Calculated properties

ordered Ca3Mg0.5Zn0.5 (I4/mmm) was studied in r²SCAN, where its quadrupole coupling size (Zn) equals 3.34 MHz and its highest NQR line (Zn) equals 1.00 MHz.
Within r²SCAN, MgPd6Sb2 (C2/m) is found to have a quadrupole coupling size (Sb) of 61.4 MHz and a highest NQR line (Sb) of 17.4 MHz.
Within r²SCAN, Ru3GaAl2 (Cmmm) is found to have a quadrupole coupling size (Al) of 0.490 MHz and a highest NQR line (Al) of 0.147 MHz.
Within r²SCAN, CrPt6Zn (P4/mmm) is found to have a quadrupole coupling size (Zn) of 1.08 MHz and a highest NQR line (Zn) of 0.324 MHz.
Tl2TcBr4Cl2 (C2/m) was studied in r2SCAN+rVV10, where its quadrupole coupling size (Cl) equals 25.9 MHz and its highest NQR line (Cl) equals 13.0 MHz.
Within r2SCAN+rVV10, strontium chlorite (Ccce) is found to have a quadrupole coupling size (Cl) of 108 MHz, a highest NQR line (Cl) of 56.2 MHz, a field gradient Vzz (O) of 23.8 ×10²¹ V/m², a field gradient's asymmetry (O) of 0.34, a quadrupole coupling size (O) of 14.7 MHz and a highest NQR line (O) of 4.32 MHz.
Within r2SCAN+rVV10, CsSrSbSe4 (P21/m) is found to have a quadrupole coupling size (Sr) of 23.5 MHz, a highest NQR line (Sr) of 3.63 MHz, a field gradient Vzz (Sb) of 1.30 ×10²¹ V/m², a field gradient's asymmetry (Sb) of 0.88, a quadrupole coupling size (Sb) of 17.0 MHz and a highest NQR line (Sb) of 4.59 MHz.
SrRuGe (P4/nmm) was studied in r2SCAN+rVV10, where its quadrupole coupling size (Ru) equals 83.9 MHz, its highest NQR line (Ru) equals 25.2 MHz, its field gradient Vzz (Ge) equals 1.34 ×10²¹ V/m², its field gradient's asymmetry (Ge) equals 0.00, its quadrupole coupling size (Ge) equals 6.36 MHz and its highest NQR line (Ge) equals 1.06 MHz.
Within r²SCAN, Ba2MgGa3Ge4 (P-4m2) is found to have a quadrupole coupling size (Mg) of 0.562 MHz and a highest NQR line (Mg) of 0.169 MHz.
Within r²SCAN, CaPtCu (Imma) is found to have a quadrupole coupling size (Cu) of 31.9 MHz and a highest NQR line (Cu) of 17.5 MHz.
Zr3NiAl2N (Fd-3m) was studied in r²SCAN, where its quadrupole coupling size (Ni) equals 8.51 MHz, its highest NQR line (Ni) equals 4.26 MHz, its field gradient Vzz (Al) equals -0.27 ×10²¹ V/m², its field gradient's asymmetry (Al) equals 0.00, its quadrupole coupling size (Al) equals 0.970 MHz and its highest NQR line (Al) equals 0.291 MHz.
Within r2SCAN+rVV10, Pd3PtIn2Te6 (P-3m1) is found to have a quadrupole coupling size (In) of 47.7 MHz, a highest NQR line (In) of 7.95 MHz, a field gradient Vzz (Te) of 6.52 ×10²¹ V/m² and a field gradient's asymmetry (Te) of 0.99.